Calculated properties

We ran DFT (LDA) on BeHg2TeSe2 (No. 36) (remark: doubtful: the gap is so narrow that the bands may be inverted) and found that its hole mass (harmonic mean over directions) is 0.249 m_e. When InGa2Al3P6 (No. 156) is calculated with r2SCAN+D3(BJ)-ATM, the hole mass (harmonic mean over directions) is 0.393 m_e. We ran AK13 on CdAlBiS (No. 160) and found that its hole mass (harmonic mean over directions) is 0.181 m_e. We ran DFT-PBEsol on CsRb3AuI2Cl (No. 6) (remark: doubtful) and found that its hole mass (harmonic mean over directions) is 1.718 m_e. We ran TASK on Li2BaSiS4 (No. 121) and found that its hole mass (harmonic mean over directions) is 0.991 m_e. When RbNa2LaI6 (No. 146) is calculated with WC (remark: doubtful), the hole mass (harmonic mean over directions) is 1.039 m_e. When Ba2SnGeO6 (No. 4) is calculated with DFT-HSE06, the hole mass (harmonic mean over directions) is 3.644 m_e and the energy of mixing from BaGeO3 and BaSnO3 in the P212121 structure is 19.04 meV/atom. When Mg3Zn2S2SeTe2 (No. 8) is calculated with DFT-r2SCAN (remark: doubtful), the hole mass (harmonic mean over directions) is 0.649 m_e.